Simulation summary

[hybrid DFT (HSE06)] zinc-blende CdTe (F-43m), Ga on Cd's site next to Ga on Cd's site: transition level above valence band (+2/0) = 1.33 eV, transition level below conduction band (+2/0) = 0.18 eV
[DFT (r2SCAN)] Pd5ZnSe (P4/mmm), (100) surface, ending in half a plane of Pd2Zn over Pd3Se: outer atoms move out from slab middle (Pd) = -0.11 Å, outer atoms move out from slab middle (Zn) = -0.30 Å
[r2SCAN with HSE06 band edges] Li5La5Si4N12 (P-4b2, No. 117), Si-on-Li antisite, site 2c at 0 0.5 0, in the growth that favours it most (remark: further charges may be stable): formation energy with Fermi level at valence band top (charge +3) = -5.56 eV, formation energy with Fermi level at valence band top (charge +1) = 0.29 eV
[r2SCAN with HSE06 band edges] Mg5CdS6 (C2/m, No. 12), Cd monovacancy, in the growth that favours it most (remark: further charges may be stable): formation energy with Fermi level in mid gap = 0.11 eV
[DFT (r2SCAN)] Ta4Fe4Si7 (I4/mmm, No. 139), (101) surface, terminated by a half layer of Ta2Si2 over 2 Fe: surface energy = 2.4 J/m²
[r2SCAN with HSE06 band edges] zinc-blende BeS, substitutional Li on the Be site, in the growth that favours it most (remark: further charges may be stable): formation energy with Fermi level at valence band top (charge +1) = 2.08 eV, formation energy with Fermi level at valence band top (charge 0) = 1.49 eV, formation energy with Fermi level at valence band top (charge -1) = 2.43 eV
[r2SCAN+rVV10] CaCl2·6H2O (P321, No. 150), (0001) surface, terminated by 3 H over 3 O and, on the other side, terminated by Cl over 3 H: mean surface energy = 0.34 J/m², filled surface states above valence top = 1.22 eV, mean tensile surface stress averaged over directions = 0.2 N/m
[hybrid DFT (HSE06)] BiSe2 (C2/m), Br on Se's site, site 4i at 0.35 0 0.39: transition level above valence band (+1/0) = 1.03 eV, transition level below conduction band (+1/0) = 0.00 eV
[r2SCAN+rVV10] Ca2Ni (Pnma): formation energy = -0.1 eV per atom
[DFT (r2SCAN)] hexagonal La2O3, defect pair of a La monovacancy and substitutional Si on the La site (remark: the host may rearrange around Si_La–v_La(-4); Si_La–v_La(-4) may not be converged; Si_La–v_La can rearrange into a lower defect): transition level above valence band (-2/-4) = 4.28 eV
[r2SCAN with HSE06 band edges] YIn3S6 (P21/m, No. 11), substitutional Zr on the Y site (remark: further charges may be stable): transition level above valence band (+1/0) = 1.97 eV, transition level below conduction band (+1/0) = 0.01 eV
[DFT (r2SCAN)] Ba3MgNb2O9 (P-3m1, No. 164): energy above hull = 0.0 meV/atom, cohesive energy = 6.30 eV/atom, density = 6.18 g/cm³; vs observed: density = 6.236 g/cm³ (1:2 ordered hexagonal perovskite, theoretical density from lattice parameters)